Simulation summary

Calculations on interstitial N at the Σ5 (310)[001] symmetric tilt grain boundary in CsCl-type IrAl (most stable site, one solute atom per 0.85 nm²) with DFT (r2SCAN) yield a shortest N–Al interatomic distance involving the solute of 1.83 Å, a shortest N–Ir interatomic distance involving the solute of 2.16 Å, a Bader charge on the N solute atom of -1.89 e and a Voronoi atomic volume of segregated N of 10.8 Å^3. Calculations on N_i at the RuAl(110)/Ti(0001) CSL interface (most stable site, solute coverage 1 per 1.26 nm², surface-cell ratio 10:18, rotation angle 5.3°, Ti strain -2.2% and -4.2%) with DFT (r2SCAN) (remark: an idealized interface, with no sites tried inside the Ti) yield a shortest N–Al interatomic distance involving the solute of 1.91 Å, a shortest N–Ti interatomic distance involving the solute of 1.97 Å, a shortest N–Ru interatomic distance involving the solute of 2.09 Å and a Voronoi atomic volume of segregated N of 8.3 Å^3.